First-principles data

We ran LDA on a parallel bilayer of CdI2-type ZnBr2 on SnS2 sliding from AbC AbC to AbC BcA stacking (sites lettered from the bottom, anions in capitals, strained to a common lattice) (remark: not checked against measurements) and found that its a is 3.633 Å, its change in the electrostatic potential step (top vacuum minus bottom vacuum) is -49.7 mV, its switchable 2D polarisation (half the magnitude of the change in vertical dipole per unit area) is 0.220 pC/m, its sliding energy barrier from AbC AbC stacking is 16.90 meV per unit cell, its areal sliding energy barrier out of AbC AbC stacking is 1.479 meV/Å^2 and its sliding barrier out of AbC BcA stacking is 8.84 meV per unit cell. We ran r²SCAN on HSE06 geometries on a Mg atom occupying a Hf lattice site adjacent to a Nb atom occupying a Hf lattice site (Mg$_\text{Hf}$–Nb$_\text{Hf}$) in monoclinic HfO$_2$ (space group P2$_1$/c) (charge -2, spin 1/2, about C1 symmetry, nucleus: Nb with 7 O at 1.92 to 2.31 Å, part of the defect and with the most spin) (remark: transition-metal guests' couplings missed their lab check; the orbital term is left out, and may be large; in a test radical the isotropic part was over 25% off the all-electron value) and found that its anisotropic hyperfine constant b of ⁹³Nb (A∥ = a + 2b) is 102 MHz.